zinc-blende ZnS in F-43m
functional: PBEsol
enthalpy of formation: -0.82 eV atom⁻¹
experimental value: formation enthalpy = -205 kJ/mol (zincblende, 298 K)